r2SCAN meta-GGA run on RuSiTa in Ima2 finished: energy of formation = -0.68 eV/atom
r2SCAN meta-GGA run on HfIr₂Mg in Fm3̄m finished: energy of formation = -0.93 eV/atom
r2SCAN meta-GGA run on YRu2SiC in Cmcm finished: energy of formation = -0.70 eV/atom
r2SCAN+rVV10 run on Ba₂InO₄ in I4/mmm finished: energy of formation = -2.35 eV/atom
r2SCAN+rVV10 run on As₂CaCeO₈ in I4̄m2 finished: energy of formation = -2.44 eV/atom
r2SCAN meta-GGA run on SnTi₆Zn in P6̄m2 finished: energy of formation = -0.21 eV/atom
r2SCAN meta-GGA run on Sr₃(BO₃)₂ (strontium orthoborate) in Pnnm finished: energy of formation = -3.04 eV/atom
HSE06 hybrid DFT run on C₂Cs₂O₆Sr in R3̄m finished: energy of formation = -2.04 eV/atom
r2SCAN meta-GGA run on AuNiSb₂ in P3̄m1 finished: energy of formation = -0.14 eV/atom
r2SCAN+D4 run on Si₃Te₄ in R3̄m finished: energy of formation = 0.11 eV/atom
r2SCAN+rVV10 run on zinc-blende BeS in F-43m finished: energy of formation = -1.24 eV/atom; vs experiment: formation enthalpy -56.1 kcal/mol (sphalerite, powder)
r2SCAN meta-GGA run on GaHo₃S₆ in Cmc2₁ finished: energy of formation = -2.02 eV/atom